{"formula": "SiH2Cl2* → SiHCl2* + H* on CoSi(100) (Co/Si-terminated) with 2.6 nm⁻² of preadsorbed acetylacetonate", "case": "1.56 nm² cell, acac: acetylacetonate", "xc": "rev-vdW-DF2", "Si-H bond length in the transition state (breaking bond) [Å]": 2.02, "imaginary frequency of the transition state (magnitude, rigid slab) [cm⁻¹]": 163, "net adsorbate charge at the transition state from Bader analysis [e]": -0.26, "zero-point energy contribution to the forward activation barrier [eV]": -0.07}
{"formula": "clean β-Si3N4(0001) slab", "case": "O atom (bonded to C, and to Si of the surface; accepting an H bond from O) of intact adsorbed hexafluoroacetylacetone (enol), 0.67 nm⁻² coverage", "xc": "PBEsol ΔSCF on r2SCAN+rVV10 geometries", "remark": "not checked against measurements; the surface is metastable, as it has a lower form; at best metastable, as a reacted form is lower", "core-level O 1s binding-energy shift relative to O bonded to C in gaseous Hhfac [eV]": -0.72}
{"formula": "initially adsorbate-free Cu(110) slab with N added at an areal density of 5.6 nm⁻²", "case": "recoil ejection of N from the surface, primary knock-on atom N in the topmost position, 4 N–Cu bonds to the slab, directed along the normal toward vacuum, 0.72 nm² cell, 0 K", "xc": "RPBE on r2SCAN geometries", "remark": "the same calculation in r2SCAN missed its lab check on differences between elements' cohesive energies", "E_removal (neutral N to infinite separation, unrelaxed) [eV]": 4.73}
{"formula": "monoclinic ZrO2", "case": "As atom occupying an O lattice site, at the O site with 3 Zr neighbors (average distance 2.09 Å), spin moment 1 μB in the +6 charge state and 0 μB in the +5 charge state, with the +6 charge state in a metastable structure", "xc": "DD-r2SCAN", "remark": "it has rearranged away from the named sites; one charge is never the lowest (negative U); an unsure charge correction; the host also self-traps holes; such values missed their lab check", "Franck-Condon photoionization energy for hole release from charge +6 [eV]": 1.75}
{"formula": "non-crystalline SiOₓ of composition x = 1.75 (Si40O70 cell)", "case": "reaction Si-Si + H2 → Si-H + H-Si of one molecule with one Si-Si bond, lowest located in a site search for this bond type", "xc": "rev-vdW-DF2 on r2SCAN+rVV10 geometries", "remark": "the same calculation in r2SCAN+rVV10 missed its lab check on reaction energies; the glass is a bond-switching model", "reaction energy relative to the gas-phase molecule and the pristine glass (negative = exothermic) [eV]": 0.00}
{"formula": "bulk BP (F-43m) in which C substitutes for 6.25% of the B (N_C = 2.7×10²¹ cm⁻³)", "case": "non-SOC calculation, ordered array of neutral impurities, host at its undoped r2SCAN lattice constants", "xc": "DFT (r2SCAN)", "remark": "the same calculation in HSE06 missed its lab check", "optical effective mass of the undoped host in the rigid-band approximation at the same electron concentration [m₀]": 0.443, "unscreened plasma energy of the undoped host in the rigid-band approximation at the same electron concentration [eV]": 2.89}
{"formula": "MgZn7Se8", "sg": "F-43m", "case": "Si atom occupying a Se lattice site, ordered alloy, 16e, Zn×4 at 2.47 Å on average", "xc": "r2SCAN with HSE06 band edges", "remark": "may be too deep; the host's gap may be too narrow", "transition level (2+/0) above Ev [eV]": 0.61, "transition level (2+/0) below Ec [eV]": 1.88}
{"formula": "amorphous In-Zn oxide (In:Zn = 1:5)", "case": "Zn atom (neighbours O at 1.95, 1.97 and 1.98 Å; H at 1.66 Å; nearest metal Zn at 2.92 Å; 1.66 Å from the defect) at an O vacancy with one H 2.6 Å away (charge +1; as H on metal; the missing O was bonded to 1 In and 3 Zn; the metals nearest to the vacant site are Zn at 2.4 Å, Zn at 2.6 Å, Zn at 2.7 Å, In at 2.9 Å and Zn at 3.1 Å)", "xc": "DFT (r2SCAN)", "remark": "not checked against measurements; a learned potential made the glass; includes a lasting rearrangement of the glass; without the cell's charged background, about 0.2 eV higher per unit of positive charge; with the core hole its sign may differ", "initial-state Zn 1s core-level binding energy shift relative to the Zn average in the defect-free film [eV]": 0.81, "initial-state zinc 1s core-electron binding energy minus that of the same atom without the defect [eV]": 0.60}